Within r2SCAN+rVV10, LiNbO3-type ZnGeO3 in R3c is found to have an enthalpy of formation of -1.76 eV/atom.
Y11Mg9Ni4 in Cmmm was studied in r2SCAN meta-GGA, where its enthalpy of formation equals -0.20 eV/atom.
α-Ta5Si3 in I4/mcm was studied in r2SCAN meta-GGA, where its enthalpy of formation equals -0.66 eV/atom. When Ta5Si3 (I4/mcm) is measured, the formation enthalpy is -334.7 kJ/mol (tetragonal, 298 K).
CoFeMn$_{6}$ in P4/mmm was studied in r2SCAN meta-GGA, where its enthalpy of formation equals -0.03 eV/atom.
GeVF$_{5}$ in C2/c was studied in r2SCAN+U, where its enthalpy of formation equals -2.73 eV/atom.
hexagonal perovskite RbMgH3 in P63/mmc was studied in r2SCAN meta-GGA, where its enthalpy of formation equals -0.34 eV/atom.
Nb$_{2}$ZnSbTe$_{3}$ in Pm was studied in r2SCAN+rVV10, where its enthalpy of formation equals -0.40 eV/atom.
Within HSE06 hybrid DFT, MgLu$_{2}$S$_{4}$ in Pnma is found to have an enthalpy of formation of -2.04 eV/atom.